We ran SCAN on rhombohedral La2CeIr9 [R3m] (remark: doubtful: the average over energy may be far from the value at the Fermi level itself, and can even change the other way) and found that its N(E) within ~0.4 eV of E_F is 1.039 states/eV per atom.
We ran DFT (r2SCAN) on the (11-20) surface of trigonal Mg3SSe2 [P3m1] (film 6.2 angstroms in thickness) and found that its EA is 2.86 eV.
We ran HSE06@PBE on the (010) surface of γ-Y2Si2O7 (film 5.4 angstroms in thickness) and found that its calculated VBM–CBM gap is 5.48 eV.
When the (10-10) surface of rhombohedral NiAl [R-3m] (film 6.3 angstroms in thickness) is calculated with DFT-PBE, the surface energy σ is 1.41 J/m2.
We ran HSE06@PBE on an atomically thin sheet of tetragonal LiOH [P4/nmm] (layer count 1) and found that its calculated smallest direct gap is 5.598 eV.
When the (001) surface of Ta3Ge5Si [C2] (6.8 Å film) is calculated with DFT (r2SCAN), the N(E) within ~0.2 eV of E_F is 0.585 states/eV per atom.
When zinc-blende GeC is calculated with GFN1-xTB (tight binding), the B_0 is 159 GPa.
When a neutral Mg vacancy (site 2 of 3) in MgZnO2 [P3m1] (36-atom cell, from the pure elements) is calculated with MACE-MPA-0 (machine-learned potential), the E_form is 6.88 eV.